{"compound": "PbCdTeO6", "space_group": "P-31c", "method": "r2SCAN meta-GGA", "per-atom electron population of the occupied Pb(6s) states": 0.9, "occupied Pb 6s band center relative to the valence band maximum [eV]": -6.91, "per-atom electron population of the occupied Pb(6p) states": 0.9, "occupied Pb 6p band center relative to the valence band maximum [eV]": -3.41, "per-atom electron population of the occupied Cd(4d) states": 9.9, "occupied Cd 4d band center relative to the valence band maximum [eV]": -5.91}
{"compound": "Li2YBiS4", "space_group": "P2/m", "method": "HSE06 hybrid DFT", "computed direct gap Eg^dir [eV]": 3.01, "computed electronic band gap Eg with SOC included [eV]": 2.00, "computed minimum direct band gap with spin-orbit coupling [eV]": 2.46}
{"compound": "NaAgPuCl5", "space_group": "C2/c", "method": "r2SCAN+U", "Pu atomic magnetic moment μ(Pu) [μ_B]": 4.72}
{"compound": "Pd6ZnAl", "space_group": "Cmmm", "method": "r2SCAN meta-GGA", "bulk elastic modulus [GPa]": 169}
{"compound": "LiCa2YSe4", "space_group": "P2/m", "method": "r2SCAN meta-GGA", "EFG Vzz (Li) [×10²¹ V/m²]": 0.021, "lithium electric field gradient (EFG) asymmetry parameter": 0.26, "Li NQCC (absolute value) [MHz]": 0.020, "maximum lithium nuclear quadrupole resonance (NQR) frequency [MHz]": 0.010, "EFG Vzz (Y) [×10²¹ V/m²]": -3.94, "yttrium electric field gradient (EFG) asymmetry parameter": 0.14}
{"compound": "Na2Li3TlI6", "space_group": "C2/m", "method": "r2SCAN+rVV10", "EFG Vzz (Na) [×10²¹ V/m²]": -0.174, "sodium electric field gradient (EFG) asymmetry parameter": 0.54, "Na NQCC (absolute value) [MHz]": 0.437, "maximum sodium nuclear quadrupole resonance (NQR) frequency [MHz]": 0.229, "EFG Vzz (Tl) [×10²¹ V/m²]": -2.79, "thallium electric field gradient (EFG) asymmetry parameter": 0.89}
{"compound": "KRhTe2", "space_group": "P-3m1", "method": "r2SCAN shifted to the HSE06 gap with spin–orbit coupling", "no(589 nm)": 4.39, "refractive index at 589 nm for light polarized along c": 2.90}
{"compound": "VFePd4", "space_group": "Pmmm", "method": "r2SCAN meta-GGA", "DOS at the Fermi level [per eV per atom]": 0.67}
{"compound": "YRhTeO6", "space_group": "P-31c", "method": "r2SCAN with spin–orbit coupling", "energy separation of the spin-split valence bands [meV]": 0.00, "VB spin-splitting coefficient α [eV Å]": 0.00, "spin-orbit-induced spin splitting in the conduction band [meV]": 0.00, "k-linear conduction-band spin-splitting coefficient [eV Å]": 0.00}
{"compound": "Cs2Se", "space_group": "Pnma", "method": "r2SCAN+rVV10", "energy separation between the two highest valence bands [eV]": 0.00}
{"compound": "C15H9BF2O3", "space_group": "P-1", "method": "r2SCAN+rVV10 shifted to the HSE06 gap", "long-wavelength refractive index": 1.93, "high-frequency relative permittivity": 3.71, "real refractive index (589 nm)": 2.12, "double refraction at long wavelengths": 0.713, "double refraction for 589 nm light": 1.068, "photon energy hν at the 1 per micron onset of direct absorption [eV]": 2.91}
{"compound": "Ca2MgNpO6", "space_group": "P21/c", "method": "r2SCAN meta-GGA", "VB1–VB2 splitting in the spin channel of the VBM [eV]": 0.00, "E_VBM − E_VBM(opposite spin) [eV]": 0.56}